DFT results

CsRbHfF6 [P3m1] by vdW-DF-C09 -> mean electron mass 1.18 electron masses
ordered MgTe0.25S0.25Se0.5 [I-42m] by DFT-PBE -> mean electron mass 0.18 electron masses